Computed values

1. ordered Cd0.25Zn0.75Te (P-43m, no. 215), keeping the PbZn3Te4 lattice: PET-OMat-S (machine-learned potential) (remark: without LO-TO splitting) ω_max(Γ) 146 cm^-1
2. ordered AlAs0.2Sb0.8 (R3m, no. 160), [1-100] axis strained uniaxially by +3%: PBEsol lowest q = 0 optical phonon frequency ν_opt (minus sign if imaginary) 36.83 cm^-1
3. GaO (Imm2, no. 44): HSE06 calculated bandgap energy 2.8 eV
4. Lu2AlGaN4 (C2/m, no. 12), keeping the Sc2AlGaN4 lattice: PBEsol calculated lowest direct bandgap 1.288 eV
5. LuCu4In (F-43m, no. 216): rev-vdW-DF2+U calculated bandgap energy 0.0 eV
6. Sr3OS2 (P-3m1, no. 164): PBEsol hole eff. mass (directional harmonic avg.) 0.574 m₀, G_VRH 34.50 GPa, Young's modulus E in the Hill approximation 87.18 GPa, elastic stiffness c11 97.91 GPa, elastic stiffness c12 45.57 GPa
7. spinel MgTi2O4: PBEsol+DMFT largest long-lived d-shell local moment in the paramagnetic state 0.393 Bohr magnetons, largest instantaneous d-electron local moment 1.347 Bohr magnetons, m*/m_band 1.721
8. ScPdCu2Ni2 (Imm2, no. 44): r²SCAN+rVV10 mean atomic volume 13 Å³/atom